DFT results

monoclinic CaCuF4 (P21/c, monoclinic); hybrid DFT (HSE06); density 3.554 g/cm³; mean distance to the nearest neighbour 1.966 Å; lattice constant a 5.713 Å; lattice constant b 4.989 Å; lattice constant c 6.250 Å; β of the conventional cell 109.5 °
alpha-elemental tin (Fd-3m, cubic); DFT (r2SCAN); density 5.570 g/cm³; mean distance to the nearest neighbour 2.843 Å; lattice constant a 6.566 Å; mean distance from the Sn site to its 4 nearest neighbours 2.843 Å [experimental value: density = 5.75 g/cm³ (grey tin, 293 K), a = 6.49 Å (grey, 293 K)]
cubic barium hexafluoropalladate(IV) (Fm-3m, cubic); hybrid DFT (HSE06); density 3.337 g/cm³; mean distance to the nearest neighbour 1.984 Å; lattice constant a 8.929 Å; mean distance from the Ba site to its 6 nearest neighbours 2.564 Å
trigonal CsCdBiCl6 (P312, trigonal); DFT (r2SCAN); density 3.379 g/cm³; mean distance to the nearest neighbour 2.751 Å; lattice constant a 6.994 Å; lattice constant c 7.737 Å; mean distance from the Cs site to its 6 nearest neighbours 3.503 Å
rhombohedral Zn3Sn (R-3m, rhombohedral); DFT (r2SCAN); density 7.116 g/cm³; mean distance to the nearest neighbour 2.693 Å; lattice constant a 3.208 Å; lattice constant c 24.73 Å; mean distance from the Sn site to its 12 nearest neighbours 3.073 Å
rhombohedral ZnIn2GeO6 (R-3, rhombohedral); DFT (r2SCAN); density 6.958 g/cm³; mean distance to the nearest neighbour 1.960 Å; lattice constant a 5.343 Å; lattice constant c 13.43 Å; mean distance from the Ge site to its 6 nearest neighbours 1.903 Å
orthorhombic Hf2TaSn (Ama2, orthorhombic); DFT (r2SCAN); density 13.30 g/cm³; mean distance to the nearest neighbour 2.801 Å; lattice constant a 5.468 Å; lattice constant b 7.877 Å; lattice constant c 7.612 Å; mean distance from Hf to its 14 nearest neighbours 3.187 Å
Hf3TiCN3 (Pm-3m); DFT (r2SCAN); density 11.66 g/cm³; mean distance to the nearest neighbour 2.247 Å; lattice constant a 4.493 Å; mean distance from the Ti site to its 6 nearest neighbours 2.247 Å
triclinic CuAl7 (P-1, triclinic); DFT (r2SCAN); density 3.417 g/cm³; mean distance to the nearest neighbour 2.739 Å; lattice constant a 4.807 Å; lattice constant b 4.872 Å; lattice constant c 5.564 Å; mean distance from the Cu site to its 12 nearest neighbours 2.773 Å
trigonal CsRbLiRhBr6 (P3m1, trigonal); hybrid DFT (HSE06); density 4.153 g/cm³; mean distance to the nearest neighbour 2.754 Å; lattice constant a 7.562 Å; lattice constant c 6.520 Å; mean distance from Rb to its 9 nearest neighbours 3.724 Å; mean distance from Cs to its 9 nearest neighbours 3.792 Å
cubic CdSn (Pm-3m, cubic); DFT (r2SCAN); density 7.603 g/cm³; mean distance to the nearest neighbour 3.201 Å; lattice constant a 3.696 Å; mean distance from the Cd site to its 8 nearest neighbours 3.201 Å
BaN6 (Fddd); DFT (r2SCAN); density 3.047 g/cm³; mean distance to the nearest neighbour 1.412 Å; lattice constant a 6.358 Å; lattice constant b 12.17 Å; mean distance from the Ba site to its 8 nearest neighbours 2.864 Å [experimental value: BaN6 (P21/m): density = 3.22 g/cm³]
monoclinic Ca3Tl3SeS2Cl3 (Cm, monoclinic); r2SCAN+rVV10; density 4.848 g/cm³; mean distance to the nearest neighbour 2.843 Å; lattice constant a 7.060 Å; lattice constant b 12.22 Å; lattice constant c 8.149 Å; β of the conventional cell 106.8 °
rhombohedral YSnN2 (R-3m, rhombohedral); DFT (r2SCAN); density 6.709 g/cm³; mean distance to the nearest neighbour 2.424 Å; lattice constant a 3.452 Å; lattice constant c 16.95 Å; mean distance from the Sn site to its 6 nearest neighbours 2.482 Å
orthorhombic CsKGaCl5 (Imm2, orthorhombic); DFT (r2SCAN); density 2.688 g/cm³; mean distance to the nearest neighbour 2.583 Å; lattice constant a 7.347 Å; lattice constant b 7.451 Å; lattice constant c 9.456 Å; mean distance from Cs to its 10 nearest neighbours 3.581 Å
orthorhombic ZnYGaSn (Pmmm, orthorhombic); DFT (r2SCAN); density 6.825 g/cm³; mean distance to the nearest neighbour 3.049 Å; lattice constant a 4.298 Å; lattice constant b 4.325 Å; lattice constant c 4.486 Å; mean distance from the Zn site to its 12 nearest neighbours 3.090 Å
MgZnS2 (R3m); DFT (r2SCAN); density 3.034 g/cm³; mean distance to the nearest neighbour 2.361 Å; lattice constant a 3.901 Å; lattice constant c 19.17 Å; mean distance from the S site to its 4 nearest neighbours 2.391 Å
monoclinic Ba8ZnCd3 (C2/m, monoclinic); DFT (r2SCAN); density 4.486 g/cm³; mean distance to the nearest neighbour 3.570 Å; lattice constant a 12.01 Å; lattice constant b 12.01 Å; lattice constant c 8.275 Å; β of the conventional cell 111.3 °
monoclinic Mg4AsPN6 (Cm, monoclinic); DFT (r2SCAN); density 3.502 g/cm³; mean distance to the nearest neighbour 1.815 Å; lattice constant a 5.692 Å; lattice constant b 9.818 Å; lattice constant c 4.872 Å; β of the conventional cell 90.19 °
rhombohedral Zr6Nb (R-3, rhombohedral); DFT (r2SCAN); density 6.793 g/cm³; mean distance to the nearest neighbour 2.892 Å; lattice constant a 13.19 Å; lattice constant c 3.118 Å; mean distance from the Zr site to its 8 nearest neighbours 3.107 Å
zinc blende beryllium selenide (F-43m, cubic), +1.5% (001) biaxial strain; DFT (r2SCAN); density 4.162 g/cm³; mean distance to the nearest neighbour 2.251 Å; shortest distance from Be to its first shell of neighbours 2.251 Å; longest distance from Be to its first shell of neighbours 2.251 Å; strain normal to the (001) plane -1.203 % [experimental value: unstrained BeSe (sphalerite, F-43m): density = 4.315 g/cm³]
tetragonal ZrTi2VGe2 (P4mm, tetragonal); DFT (r2SCAN); density 6.369 g/cm³; mean distance to the nearest neighbour 2.659 Å; lattice constant a 3.705 Å; lattice constant c 7.280 Å; mean distance from the V site to its 5 nearest neighbours 2.711 Å
rhombohedral CaSnSe2 (R-3m, rhombohedral); DFT (r2SCAN); density 4.825 g/cm³; mean distance to the nearest neighbour 2.994 Å; lattice constant a 4.239 Å; lattice constant c 21.01 Å; mean distance from the Ca site to its 6 nearest neighbours 2.979 Å
RbGaO2 (I-42d); hybrid DFT (HSE06); density 4.727 g/cm³; mean distance to the nearest neighbour 2.105 Å; lattice constant a 5.770 Å; lattice constant c 7.900 Å; mean distance from the Ga site to its 4 nearest neighbours 1.849 Å